DFT results

We ran r²SCAN+rVV10 on C1 N1 Ta4 [#149] and found that its Wad on Cu(111) (r²SCAN+rVV10) is 4.57 J/m2.